With r²SCAN+rVV10, we obtain for Cs2LiVS4 [Fddd] (at 300 K) a median speed of the phonons responsible for heat conduction along the easiest heat-flow direction of 1.3 km/s and a median phonon scattering time for heat-carrying modes in the direction of best heat conduction of 1.8 ps.